Calculated properties

An O atom (bonded to 3 In and 1 Zn; 2.91 Å from the defect) at interstitial H (charge +1; as a hydroxyl; nearest metals Zn at 2.3 Å, Zn at 2.4 Å, In at 2.6 Å, Zn at 2.7 Å and Ga at 2.9 Å) in low-density amorphous InGaZnO4 (4.75 g/cm³) was studied in LAK on r2SCAN geometries (remark: such values missed their lab check; a learned potential made the glass), where its nuclear quadrupole coupling constant C_Q of ¹⁷O equals -2.86 MHz.
The reaction Si-H* + aniline → Si-NHPh* + H2 on α-cristobalite SiO2(101) surface with 4.9 Si-H groups per nm² (surface cell area 1.63 nm²) was studied in rev-vdW-DF2//r2SCAN+rVV10 (remark: not checked against measurements), where its reaction energy with the products still adsorbed, referenced to the separated reactants equals -0.73 eV, its reaction energy to the fully separated products, referenced to the separated reactants equals -0.67 eV and its reaction energy for desorption of the gaseous product equals 0.06 eV.